{"formula": "WSi2", "sg": "I4/mmm", "case": "(102) surface, outer planes as cut: Si/Si/W/Si at depths of 0.0/0.4/0.8/1.2 Å, axes: 3.2 × 3.2 × 7.9 Å", "xc": "rev-vdW-DF2", "remark": "not checked against measurements", "electron work function [eV]": 5.19, "experimental value": "WSi2 (I4/mmm): work function = 4.7 eV (300 K)"}
{"formula": "otherwise H-covered 4H-SiC(0001) with bilayer steps", "case": "reaction C2H2(g) → C2H2* (addition to dangling bonds; one C atom bonds to each site) at an atom of a step's edge and a top atom bonded to it (bare C and bare Si), 2.62 nm² cell", "xc": "transition-state theory on HSE06-D3(BJ)//r2SCAN+rVV10", "remark": "r2SCAN+rVV10 missed its lab check on barriers", "log rate (base 10, s⁻¹ per free site) with the gas at 1 Torr as the initial state, at 1100 °C": 4.7, "log rate (base 10, s⁻¹ per free site) with the gas at 1 Torr as the initial state, at 1350 °C": 4.5, "log rate (base 10, s⁻¹ per free site) with the gas at 1 Torr as the initial state, at 1600 °C": 4.3, "log10 of the rate constant in s⁻¹ from the adsorbed state at 1100 °C": 11.9, "log10 of the rate constant in s⁻¹ from the adsorbed state at 1350 °C": 12.0, "log10 of the rate constant in s⁻¹ from the adsorbed state at 1600 °C": 12.0}
{"formula": "gas-phase reaction Al(C2H5)2(CH3) → Al(C2H5)(CH2)(CH3) + CH3", "xc": "optB88-vdW//PBE0-D3(BJ)", "remark": "not checked against measurements", "ΔHr(T = 298 K) [kJ mol⁻¹]": 330.2}
{"formula": "the reaction Cu(vtms)* → Cu* + vtms* on Al-terminated θ-CuAl2(001)", "case": "vtms: vinyltrimethylsilane, SiC5H12", "xc": "optB88-vdW//rev-vdW-DF2", "remark": "the same calculation in rev-vdW-DF2 missed its lab check; the saddle has no imaginary mode on a rigid slab; the surface itself rearranges", "intrinsic activation energy of the surface step, from the adsorbed reactant [eV]": 0.18}
{"formula": "elementary step Ti(NH)F4* → Ti(NH)F3* + F* at the N/Ti-terminated (100) surface of TiN", "xc": "rev-vdW-DF2", "remark": "this method puts whole depositions too far uphill", "ΔEr (each adsorbed species calculated separately) [eV]": 0.00}
{"formula": "wurtzite AlN with La on 33.3% of the cation sites", "case": "(0001) film at +2% biaxial strain, one quasi-random Al32La16N48 cell", "xc": "DFT (PBEsol)", "remark": "the same calculation in r2SCAN+rVV10 missed its lab check", "piezoelectric coupling coefficient kt^2 [%]": 5.8}
{"formula": "Cu", "sg": "Fm-3m", "case": "jump of one solute Zr atom into a neighboring Cu vacancy, 2.53 Å jump with fractional vector 0, 0.5, 0.5", "xc": "RPBE + a wind-force scattering model", "remark": "the same calculation in r2SCAN missed its lab check; may depend on the cell's size", "electron-wind coefficient K = Z*_wind ρ for current along the jump (negative for a push along the electron flow) [micro-ohm cm]": -252}
{"formula": "SiOCN glass (H atomic fraction 11%, model stoichiometry Si40O40N18C10H14)", "case": "one HF molecule, at one cell's bottleneck, centred 2.16 Å from the nearest atom of the undisturbed glass, closest contact H to N 2.16 Å", "xc": "r2SCAN+rVV10", "remark": "not checked against measurements; the glass is a bond-switching model; for the intact gas, which may also react with the glass; the gas only turns or shifts at the saddle", "activation energy for permeation, from the gas phase to the top of the easiest path through the glass [eV]": -0.03, "diffusion barrier (highest point on the lowest-barrier path through the glass, relative to the lowest-energy site) [eV]": 0.75, "ZPE-corrected minus uncorrected permeation barrier [eV]": 0.04}
{"formula": "fcc-Al(100) + 1 F adatom/cell", "case": "128 Å² surface cell", "xc": "r2SCAN meta-GGA", "remark": "not checked against measurements", "k∥-conserving fraction of electron reflection": 0.89, "electron interband reflection coefficient": 0.01}
{"formula": "conversion of HF and In(OH)2(AsH2)(H2O) to AsH3 and InF(OH)2(H2O) in an aqueous medium", "case": "undissociated molecules at 1 mol/L in pure water, no explicit solvent", "xc": "DLPNO-CCSD(T)/CBS//B3LYP-D4 plus ωB97M-V/SMD solvation", "remark": "checked against only a few measurements; the continuum hydrates HF too weakly", "reaction free energy at 25 °C [kJ mol⁻¹]": 0.4}
{"formula": "iPrOH adsorbed on Si(100)-(2×1), with one H on each dimer atom", "case": "coverage 0.85 per nm², intact", "xc": "RPBE-D3//r2SCAN+rVV10", "remark": "not checked against measurements", "adsorption energy, negative when adsorption is favourable [eV]": -0.29}
{"formula": "reaction Ru(EtCp)2* → Ru(EtCp)* + (EtCp)* on Ru(0001) precovered with 7.5 O per nm²", "case": "1.59 nm² cell", "xc": "RPBE//rev-vdW-DF2", "remark": "DFT didn't follow the whole path; the reactant is unbound in this method, so this means little", "intrinsic activation energy of the surface step, from the adsorbed reactant [eV]": 1.73}